Simulation summary

formula & symmetry & method & result \\
\hline
Nb$_3$V$_2$Rh & Cmmm & r²SCAN & ε″ (interband, 3 eV) 20; ε″ (interband, 5 eV) 14 \\
Ti$_6$MoRu$_5$ & Immm & r²SCAN & ε″ (interband, 3 eV) 25; ε″ (interband, 5 eV) 15 \\
BaPuN2 & P63/mmc & r²SCAN & ε″ (interband, 0.5 eV) 4.2; ε″ (interband, 0.75 eV) 5.6; ε″ (interband, 1 eV) 5.7; ε″ (interband, 1.25 eV) 6.6; ε″ (interband, 1.5 eV) 7.0; ε″ (interband, 2 eV) 7.2 \\
HfNb$_3$Al$_2$C$_2$ & P3m1 & r²SCAN & ε″ (interband, 0.5 eV) 52; ε″ (interband, 0.75 eV) 25; ε″ (interband, 1 eV) 25; ε″ (interband, 1.25 eV) 26; ε″ (interband, 1.5 eV) 22; ε″ (interband, 2 eV) 16 \\